DFT results

We ran HSE06 on Ca(Al) in sapphire (aluminum oxide) (charge +1, spin 1, about C1 symmetry, nucleus: Al with 6 O at 1.85 to 1.97 Å, 1.87 Å from the atom with the most spin) (remark: the isotropic part lacks core polarization) and found that its smallest-magnitude principal value of the ²⁷Al hyperfine tensor is -5.22 MHz, its principal ²⁷Al hyperfine coupling of second-largest magnitude is -6.13 MHz and its largest-magnitude principal value of the ²⁷Al hyperfine tensor is -6.50 MHz.